At the r2SCAN+rVV10 level, the reaction SnCl2(g) + H* → SnHCl2* (insertion in a surface bond) at a surface Ge atom next to Ge on H-passivated Si(001)-2×1 (2.36 nm² cell) shows a zero-point correction to the activation barrier (from the adsorbed state) of -0.05 eV, a zero-point correction to the transition-state energy (relative to the separated reactants) of -0.04 eV, a zero-point correction to the adsorption energy before reaction of 0.01 eV and a zero-point correction to the reaction energy (from the separated reactants to the product) of 0.01 eV.
According to r2SCAN+rVV10, the ligand transfer F* + Hhfac → hfac* + HF, which hands hfac to a top Si atom (originally bonded to 3 O and 1 F) on amorphous SiO2 with 4.1 F per nm² (1.45 nm² cell) (remark: one patch of a glass that a learned potential made) has a zero-point correction to the activation barrier (from the adsorbed state) of -0.06 eV, a zero-point correction to the transition-state energy (relative to the separated reactants) of -0.05 eV, a zero-point correction to the adsorption energy before reaction of 0.02 eV and a zero-point correction to the reaction energy (from the separated reactants to the separated products) of -0.10 eV.